Computed values

Q: What does r2SCAN+rVV10 give for cubic PdPb₂ in Fm3̄m, #225?
A: The total magnetic moment per atom is 0.0 μ_B/atom.

Q: What does r²SCAN give for tetragonal Ti₈CN₄ in P4̄m2, #115?
A: The total magnetic moment per atom is 0.0 μ_B/atom.

Task: estimate the r²SCAN result for ilmenite-type sodium niobium oxide in R3̄, #148.
Answer: total magnetic moment per atom 0.0 μ_B/atom

Task: estimate the PBEsol result for tetragonal Sc₂Co₃Si₅ in P4/mnc, #128.
Answer: total magnetic moment per atom 0.0 μ_B/atom

Task: estimate the PBE result for orthorhombic Y₂AlGe in Amm2, #38.
Answer: total magnetic moment per atom 0.0 μ_B/atom

Task: estimate the r²SCAN result for hexagonal W₂MoC₃ in P6₃/mmc, #194.
Answer: total magnetic moment per atom 0.0 μ_B/atom

Q: What does r²SCAN give for hexagonal CaCdSi in P6₃/mmc, #194?
A: The total magnetic moment per atom is 0.0 μ_B/atom.

Q: What does r²SCAN give for monoclinic ScRh₃V₄O₁₆ in C2/m, #12?
A: The total magnetic moment per atom is 0.0 μ_B/atom.

Task: estimate the r²SCAN result for monoclinic LaBi₂SbO₆ in P2₁, #4.
Answer: total magnetic moment per atom 0.0 μ_B/atom

Task: estimate the r2SCAN+rVV10 result for SrCaPt in F-43m.
Answer: total magnetic moment per atom 0.0 μ_B/atom

Q: What does r2SCAN+rVV10 give for Na3As-type trisodium antimonide?
A: The total magnetic moment per atom is 0.0 μ_B/atom.

Task: estimate the r²SCAN result for rhombohedral Ba₂SrPt₂ in R3̄, #148.
Answer: total magnetic moment per atom 0.0 μ_B/atom